Computed values

| Crystal | Space group | Case | Method | Remark | Result |
|---|---|---|---|---|---|
| B20 NiSi | P213 | (001) surface, 9.0 Å film | DFT-PBEsol | - | near-Fermi-level density of states (DOS, window half-width ≈ 0.2 eV) 0.337 states/eV per atom |
| CdZnS2 | P3m1, No. 156 | - | GLLB-SC | - | calculated Eg (direct) 2.749 eV |
| Ni3Cu2 | I4/mmm | - | EAM (force field) | - | atomic volume 11.4 Å^3/atom |
| SrMn2O4 | C2/c, No. 15 | neutral vacancy on the O sublattice (site 2 of 2), 28 atoms/cell | DFT-PBE | - | total magnetization of the cell 0.000 μB; maximum site-projected spin moment 3.249 μB |
| PdCu2O4 | C2/c | P substituting for O, 1 in 16 | DFT-PBE | - | calculated E_LUMO − E_HOMO 0.000 eV |
| Cs3HF2(001) surface | Immm, No. 71 | 6.4-Å-thick slab | DFT-r2SCAN | - | calculated Eg (direct) 3.623 eV |
| ZrTiSi2 | Pmc21, No. 26 | - | DFT (LDA) | - | formation enthalpy -0.90 eV atom⁻¹ |
| CdHg4Se4Te | Imm2 | (010) surface, 6.7 Å film | PBE+D3(BJ) | - | conduction band minimum below the vacuum level 4.52 eV |
| H4FeMnO4 | P2/m, No. 10 | 2D sheet, 1L nanosheet | PW91 | not the ground state | ionization potential (IP) 1.15 eV |
| SrPdCdGa2 | Cmme, No. 67 | Mg at the Cd position, 1-in-6 replacement | DFT-PBEsol | - | cell parameter a 6.222 Å; lattice constant b 6.238 Å; c 10.93 Å; ⟨d⟩ from the doped site to its 8 NNs 2.952 Å; volumetric strain based on volume per atom 0.169 % |
| TaWSe4 | P-6m2, No. 187 | As at the Se position (next to 3 W), 25% As doping, +0.5% biaxial strain in the (0001) plane | DFT (LDA) | - | near-Fermi-level density of states (DOS, window half-width ≈ 0.4 eV) 0.630 states/eV per atom |
| InGa5P3As3 | Pm, No. 6 | Ge at the P position (site 2 of 3), 1-in-6 replacement | DFT-PBEsol | - | substitution energy E_sub 1.30 eV |
| Ga2Al2GeO8 | C2/m | (001) surface, 15.2 Å film | DFT-r2SCAN | - | specific surface energy 1.61 J m⁻² |
| Sc2In2GaN5 | R3m, No. 160 | neutral N self-interstitial, supercell size: 30 atoms, reference: pure elements | DFT-PBE | doubtful: it includes the strain energy of another functional's geometry | E_form 3.47 eV |
| YMoSe3 | P3m1, No. 156 | - | PET-OMat-S (machine-learned potential) | doubtful: it includes the strain energy of another functional's geometry | formation enthalpy -0.75 eV atom⁻¹ |
| beta-zirconium monosilicide(010) surface | - | 10.0-Å-thick slab | WC | - | WF 3.27 eV |
| HP3-silicon(IV) sulfide(110) surface | - | 9.5-Å-thick slab | PBE0@PBE | - | calculated Eg (direct) 4.283 eV |
| Al3As2Sb(11-20) surface | P3m1, No. 156 | 10.3-Å-thick slab | DFT-HSE06 | - | conduction band minimum below the vacuum level 4.24 eV |
| Ni2AuSn(110) surface | Fm-3m, No. 225 | 8.8-Å-thick slab | DFT-PBE | - | mean nearest-neighbour (NN) spacing 2.635 Å; slab thickness between the outermost nuclei 7.172 Å; shortest interatomic distance d_min 2.604 Å |
| NbWCr2N2(100) surface | P4/nmm, No. 129 | 9.0-Å-thick slab | DFT-r2SCAN | doubtful | near-Fermi-level density of states (DOS, window half-width ≈ 0.2 eV) 0.616 states/eV per atom |
| Al7GaTe4Se4 | R3m, No. 160 | - | DFT (LDA) | - | harmonic mean of the directional hole effective masses 0.287 m0 |
| MgHgZnTe3 | P3m1 | (11-20) surface, 6.7 Å film | PBE+D3 | - | conduction band minimum below the vacuum level 3.65 eV |
| YScGaN3 | P3m1 | - | DFT (LDA) | - | calculated largest gap near EF 0.735 eV; calculated E_LUMO − E_HOMO 0.735 eV |
| PtNiGeSi | Pmn21, No. 31 | - | PET-OMat-S (machine-learned potential) | - | atomic volume 14.6 Å^3/atom |